Computed values

With HSE06, we obtain for SrTi2HfO6 in R32 (at 1.5 GPa) a net moment of 0.20 μB/atom.